Simulation summary

* cubic BTO [Pm-3m]: RPBE conduction-band effective mass 0.64 m_0; vs measured: BaTiO3 (phase not stated): electron mass 10 m_e (smallest effective mass, slightly oxygen-deficient)
* TiSn2Si3O12 [P2], +1% biaxial strain in the (100) plane: r2SCAN conduction-band effective mass 0.89 m_0
* Ga5AlN6 [Cm]: PBE conduction-band effective mass 0.20 m_0
* KNa2S3 [Amm2]: PBE conduction-band effective mass 0.50 m_0
* Ti2CaGeO6 [Fm-3m]: LDA conduction-band effective mass 0.53 m_0
* cubic PZO [Pm-3m]: PBE conduction-band effective mass 0.28 m_0
* TiMg2SiO6 [R3], +1.6% biaxial (10-10) strain at constant perpendicular cell length: mBJ (remark: doubtful) conduction-band effective mass 3.57 m_0
* GeBi2Sb2Te7 [P-3m1]: r2SCAN conduction-band effective mass 0.09 m_0